Ag2CdSiTe3S (Cm) by HSE06 + spin-orbit coupling -> Seebeck coefficient along the most conductive principal axis at 600 K without doping -195 μV/K, Seebeck coefficient along the most conductive principal axis at 900 K without doping -114 μV/K, Seebeck coefficient α without doping (second most conductive axis, T = 600 K) -762 μV/K, Seebeck coefficient α without doping (second most conductive axis, T = 900 K) -545 μV/K, Seebeck coefficient α without doping (third most conductive axis, T = 600 K) -744 μV/K, Seebeck coefficient α without doping (third most conductive axis, T = 900 K) -526 μV/K
Li2IrGa (F-43m), electrons by r2SCAN + spin-orbit coupling (remark: The undoped crystal's own electrons and holes change the coefficient by 10 μV/K or more up to 10²¹ per cm³ at 300 K, up to 10²¹ at 600 K and up to 10²¹ at 900 K, and the second set's often at heavier doping and lower temperature too. Those values hang on the overlap, and on giving electrons and holes the same relaxation time. HSE06 gives these bands no gap) -> peak τ-scaled power factor σS²/τ at room temperature 1.7 ×10¹⁰ W/(m K² s), peak τ-scaled power factor σS²/τ at 600 K 6.5 ×10¹⁰ W/(m K² s), peak τ-scaled power factor σS²/τ at 900 K 14 ×10¹⁰ W/(m K² s)
MgRhIr2 (Imm2) by DFT-r2SCAN -> Tc assuming an effective Coulomb repulsion μ* of 0.10 0.00 K, Tc assuming an effective Coulomb repulsion μ* of 0.16 0.00 K
Ca2ZnAsP (Cmc2_1) by DFT-r2SCAN -> elastic stiffness C44 30.1 GPa, elastic stiffness C55 45.1 GPa, elastic stiffness C66 43.3 GPa